First-principles data

Formula	System	Method	Remark	Stable charge across the gap of amorphous ZrO2 [e]
an O vacancy with added F near the interface of amorphous ZrO2 on amorphous Al2O3	0.6 Å into the amorphous ZrO2 from interface 1	hybrid DFT (HSE06)	one site in one model; shallow levels aren't counted	1